formula & space group & system & functional & result \\
\hline
(100)-oriented CdSiN$_{2}$ surface & Pna2$_{1}$ & against: water & band alignment (HSE06, as a correction to r²SCAN+rVV10) & height of the HSE06 conduction band edge above the water reduction level at pH 7 0.99 eV; band-edge overpotential for oxygen evolution χ(O₂) at pH 7 (HSE06) 0.79 eV; lower of the HER and OER driving forces at pH 7 for the most stable facet (HSE06) 0.79 eV \\
AlZn$_{3}$AgTeS$_{4}$ & P1 & - & hybrid DFT (HSE06) & computed lowest direct bandgap 2.93 eV; computed band gap with SOC 2.86 eV \\